Formula & Space group & System & Method & Remark & Energy relative to the Pmm2 order [meV/atom] \\
\hline
InGaAsSb & Pm & - & HSE06 hybrid DFT & doubtful: it includes the strain energy of another functional's geometry & -0.566 \\
orthorhombic ordered Ba0.5Sr0.5ZrO3 & Amm2 & - & MS2 & doubtful: it includes the strain energy of another functional's geometry & -3.621 \\
tetragonal ordered Hf0.75Zr0.25O2 & I-42m & - & GGA-PBE & - & 0.093 \\
tetragonal ordered InSb0.5As0.5 & P-4m2 & ordered P-4m2 structure with 22% unlike-atom pairs & GGA-PBE & - & -2.146 \\